- ilmenite-type ZnTiO3 (R-3), Re substituting for Zn, 1 in 8: WC net spin moment of the cell 1 μB, largest spin moment on one atom 0.949 μB
- RbLiZnO2 (C2/m), Au substituting for Zn, 1 in 6: DFT (LDA) net spin moment of the cell 1 μB, largest spin moment on one atom 0.271 μB
- ferroelectric RbH2PO4, neutral V(Rb), 32 atoms/cell: DFT-PBEsol net spin moment of the cell 1 μB, largest spin moment on one atom 0.164 μB
- ordered Zr0.5Ti0.5PtSi (P-4m2), Ga(Si) (site 2 of 2), 1 out of 8: DFT-PBEsol (remark: doubtful: the moment doesn't fit the electron count, so bands are partly filled on this k-mesh) net spin moment of the cell 0.663 μB, largest spin moment on one atom 0.148 μB